Simulation summary

1. monoclinic ordered ZnSiAs₀.₅P₁.₅ [C2], (1 0 0)-oriented surface, half a layer of AsP termination above ZnSi, from the bulk band edges: HSE06 hybrid DFT electron affinity 4.11 eV
2. rhombohedral Hf₂Te₃ [R3̄], hafnium–tellurium anti-site defect pair, charge: 0: r²SCAN+rVV10 (remark: ends as another defect, in which an exchanged atom lies far from the site that it was given) energy to exchange two nearby atoms 5.29 eV